DFT results

crystal, symmetry, system, functional, remark, result
(30-1) Cd2Zn2TeSe3 surface, "C2, #5", Cd2Zn2TeSe3 termination above Cd2Zn2TeSe3, r²SCAN+rVV10, -, outward displacement of the outermost Se atoms relative to the slab centre 0.14 Å; outward displacement of the outermost Cd atoms relative to the slab centre -0.50 Å; outward displacement of the outermost Zn atoms relative to the slab centre -0.53 Å; outward displacement of the outermost Te atoms relative to the slab centre 0.33 Å
CaAl2O4, "P21/m, #11", aluminum self-interstitial, r²SCAN with HSE06 band edges, -, (2+/3+) level relative to the valence band maximum 3.16 eV; (2+/3+) level's depth below the conduction band minimum 3.72 eV; (+/2+) level relative to the valence band maximum 4.06 eV; (+/2+) level's depth below the conduction band minimum 2.82 eV; (0/+) level relative to the valence band maximum 6.03 eV; (0/+) level's depth below the conduction band minimum 0.85 eV
BaZn(BO3)F, "P-6, #174", chlorine incorporated on the oxygen sublattice, r²SCAN with HSE06 band edges, -, emission FWHM at 300 K for hole capture in charge state 0 1.08 eV
Er3CuSnS7, "P63, #173", "erbium on the tin site, in the growth limit that most favours this defect", r²SCAN with HSE06 band edges, further charges may be stable, E_form at the VBM (q = 0) 2.12 eV; E_form at the VBM (q = -1) 2.54 eV
Sr2ZnN2, "I4/mmm, #139", europium incorporated on the strontium sublattice, r²SCAN with HSE06 band edges, further charges may be stable, emission FWHM at 300 K for hole capture in charge state 0 0.32 eV
TiSn3O8, "Immm, #71", "aluminum incorporated on the tin sublattice, 2b site (0, 0.5, 0.5)", r²SCAN with HSE06 band edges, -, (−/0) level relative to the valence band maximum 0.75 eV; (−/0) level's depth below the conduction band minimum 3.01 eV
Mg3ZnO4, P-43m, Co on Mg's site, r²SCAN with HSE06 band edges, further charges may be stable, number of unpaired electrons per defect of charge +2 5; number of unpaired electrons per defect of charge +1 4; number of unpaired electrons per defect of charge 0 3
stannite Cu2HgGeS4, -, germanium on the copper site, r²SCAN with HSE06 band edges, further charges may be stable, "PL FWHM (300 K, electron capture, initial charge +2) 0.33 eV"
ZrSi2O6, "C2/c, #15", "fluorine incorporated on the oxygen sublattice, 8f (0.14, 0.26, 0.21), growth conditions giving the lowest defect formation energy", r²SCAN with HSE06 band edges, further charges may be stable, formation energy for E_F in the middle of the band gap -0.25 eV
(152) CdZn4Se4S surface, "Imm2, #44", "CdZn4Se4S termination above CdZn4Se4S, from the bulk band edges", hybrid DFT (HSE06), -, E_vac − E_VBM 6.38 eV
BaSnSi3O9, "P-6c2, #188", aluminum incorporated on the silicon sublattice, r²SCAN with HSE06 band edges, further charges may be stable, number of unpaired electrons per defect of charge 0 1; number of unpaired electrons per defect of charge -1 0.00
(100) Co5Al6 surface, "Immm, #71", Co5Al6 termination above Co5Al6, DFT (r2SCAN), -, mean of the two principal surface stresses (tension positive) 1.5 N/m
PdTiO4, I41md, "interstitial O, in equilibrium with the phases into which the crystal would decompose", r²SCAN with HSE06 band edges, further charges may be stable, formation energy for E_F in the middle of the band gap 2.14 eV
AlAs, -, "Mn migration by the interstitial mechanism, zinc-blende, charge +2, unpaired electrons: 5", RPA+ on r²SCAN's orbitals, -, migration energy barrier for 3D percolation 0.94 eV
Cd4ZnSe5, R3m, "Se vacancy, site 3a at 0 0 0.45", DD-RSH-CAM, further charges may be stable, (0/2+) level relative to the valence band maximum 1.70 eV; (0/2+) level's depth below the conduction band minimum 0.38 eV
Sr4O(SeO3)Se2, Pm, "O vacancy, site 1a at 0.88 0 0.59, in the growth that favours it most", r²SCAN with HSE06 band edges, further charges may be stable, E_form at the VBM (q = -4) 9.08 eV
(11-20) Cd4TeSe3 surface, "R3m, #160", Cd4TeSe3 termination above Cd4TeSe3, r²SCAN+rVV10, -, outward displacement of the outermost Te atoms relative to the slab centre 0.57 Å; outward displacement of the outermost Se atoms relative to the slab centre 0.07 Å
ZnO, -, "vacancy-mediated sulfur diffusion on the oxygen sublattice, q = +2", DFT (r2SCAN), this method missed its lab check, energy barrier for diffusion within the (0 0 1) plane 1.52 eV
GaP, -, complex formed by magnesium incorporated on the gallium sublattice and hydrogen in an interstitial position, hybrid DFT (HSE06), -, total magnetization for charge state q = 0 0 μB; total magnetization for charge state q = -2 0 μB
2H-MoS2, P63/mmc, "interstitial O, in the growth that favours it most", r²SCAN+rVV10 with HSE06 band edges, further charges may be stable, formation energy for E_F in the middle of the band gap 1.57 eV
Cr0.75V2.25S4, "C2/m, #12", random substitutional alloy, DFT (r2SCAN), -, ΔH_f -1.23 eV/atom
(20-1) La2AuSn2 surface, "C2/m, #12", La termination above LaSn, DFT (r2SCAN), -, surface energy per unit area 0.61 J/m2
BeGeN2, "Pna21, #33", "germanium on the nitrogen site, 4a site at (0.09, 0.63, 0.39)", r²SCAN with HSE06 band edges, further charges may be stable, (2+/3+) level relative to the valence band maximum 0.78 eV; (2+/3+) level's depth below the conduction band minimum 4.25 eV; (+/2+) level relative to the valence band maximum 1.12 eV; (+/2+) level's depth below the conduction band minimum 3.91 eV; (0/+) level relative to the valence band maximum 1.98 eV; (0/+) level's depth below the conduction band minimum 3.05 eV
alpha-quartz SiO2, "P3221, #154", complex formed by zirconium incorporated on the silicon sublattice and lithium in an interstitial position, PBE0, -, association energy for (Zr_Si–Li_i)• formed from Zr_Si× + Li_i• (positive means attraction) 0.13 eV